BaSrZrTiO6 in Pmmm | PBE+U (remark: doubtful: it includes the strain energy of another functional's geometry) | excess enthalpy over a mechanical mixture of P4/mmm Ba$_{2}$ZrTiO$_{6}$ and P4/mmm Sr$_{2}$ZrTiO$_{6}$ 2.469 meV/atom
(010)-oriented hafnium titanate surface in P2$_{1}$/m, no. 11, 7.7 Å thick film | DFT (PBE) | calculated minimum vertical band gap 3.923 eV